DFT results

Crystal; Space group; Method; Result
A-site-ordered perovskite BiCu₃Mn₄O₁₂; -; r2SCAN+U; "Cu atomic magnetic moment μ(Cu) -0.65 μB; Mn atomic magnetic moment μ(Mn) 2.91 μB; O atomic magnetic moment μ(O) -0.11 μB"
KLi₃Pa₂S₆; C2/m, No. 12; r²SCAN; Pa atomic magnetic moment μ(Pa) 0.88 μB
Cr₂CoRh₉; P4/mmm, No. 123; r²SCAN; "Cr atomic magnetic moment μ(Cr) 2.78 μB; Co atomic magnetic moment μ(Co) -2.19 μB"
Sr₂VF₇; P2₁/c, No. 14; r2SCAN+U; V atomic magnetic moment μ(V) 1.56 μB
GaTiV₃Se₈; R3m, No. 160; r²SCAN; "Ti atomic magnetic moment μ(Ti) 0.43 μB; V atomic magnetic moment μ(V) 1.73 μB"
Sr₃IrN₃; P6₃/m, No. 176; r²SCAN; "Ir atomic magnetic moment μ(Ir) 0.17 μB; N atomic magnetic moment μ(N) 0.10 μB"
Lu₂CoB₆; Pbam, No. 55; r²SCAN; Co atomic magnetic moment μ(Co) 1.17 μB
Sr₂MgIr₂; Immm, No. 71; r²SCAN; Ir atomic magnetic moment μ(Ir) 0.33 μB
NiIrZnGa; F-43m, No. 216; r²SCAN; "Ni atomic magnetic moment μ(Ni) 0.11 μB; Ir atomic magnetic moment μ(Ir) 0.03 μB"
CePuO₄; R-3m, No. 166; r2SCAN+U; "Ce atomic magnetic moment μ(Ce) 0.04 μB; Pu atomic magnetic moment μ(Pu) 3.64 μB"
EuMgNiH4; P213; r²SCAN; "Eu atomic magnetic moment μ(Eu) 6.70 μB; Ni atomic magnetic moment μ(Ni) -0.04 μB"
BaRuO₄Cl; P-1, No. 2; r²SCAN; Ru atomic magnetic moment μ(Ru) 0.37 μB
FeCoNi; I4mm, No. 107; r²SCAN; "Fe atomic magnetic moment μ(Fe) 2.94 μB; Co atomic magnetic moment μ(Co) 2.03 μB; Ni atomic magnetic moment μ(Ni) 0.78 μB"
Pt₂VSe₆; P2₁/m, No. 11; r2SCAN+rVV10; V atomic magnetic moment μ(V) 1.32 μB
NaCrVCl6; P-31c; r2SCAN+U; "Cr atomic magnetic moment μ(Cr) 2.83 μB; V atomic magnetic moment μ(V) 2.46 μB"
V2Ir3Pt; Cmmm; r²SCAN; "V atomic magnetic moment μ(V) 0.84 μB; Pt atomic magnetic moment μ(Pt) -0.05 μB"